Calculated properties

When Si (silicon) (Fd-3m, #227) (compressed along the [110] axis, cell otherwise free to relax) is calculated with r2SCAN, the Si–Si distance for the most elongated neighbor pair under 0% compressive strain is 2.356 Å, the Si–Si distance for the most elongated neighbor pair under 0.8% compressive strain is 2.355 Å, the Si–Si distance for the most elongated neighbor pair under 2% compressive strain is 2.354 Å, the Si–Si distance for the most elongated neighbor pair under 4% compressive strain is 2.352 Å, the Si–Si distance for the most elongated neighbor pair under 6% compressive strain is 2.350 Å and the Si–Si distance for the most elongated neighbor pair under 8% compressive strain is 2.347 Å.